DFT results

formula  space group  system  theory  result
Cu2La2O5  P-1, No. 2  temperature: 300  Boltzmann equation in r2SCAN+U  mean width of the phonons, as a share of their frequency, in r2SCAN+U at 300 K 4.9 %
Rb2NpO4  I4/mmm  temperature: 300  Boltzmann equation in r2SCAN+U  mean width of the phonons, as a share of their frequency, in r2SCAN+U at 300 K 2.6 %; share of the lattice thermal conductivity that is tunnelling between modes at 300 K by the Boltzmann equation in r2SCAN+U 4.00 %